BEEF-vdW predicts that Ti2PdPtGe2 (space group P-4m2) has a mixing energy relative to TiPtGe and TiPdGe in the F4̄3m structure of 1.030 meV per atom.